Calculated properties

compound	system	theory	remark	oxygen K-edge XAS onset (0.25 Mb cross-section threshold) [eV]	spectral centroid E_c of the oxygen K-edge absorption in the range 528 to 548 eV [eV]	O K-edge XAS peak position (only peak) [eV]
a-InGaZnO₄ (cooling rate 3 K/ps)	mean spectrum of 8 random O atoms, undefected host, quenched structure no. 3, broadening width 1 eV, energies corrected to reproduce the experimental peak in ZnO	LAK with a full core hole on r²SCAN geometries	such values missed their lab check; a learned potential made the glass	532.17	538.62	534.6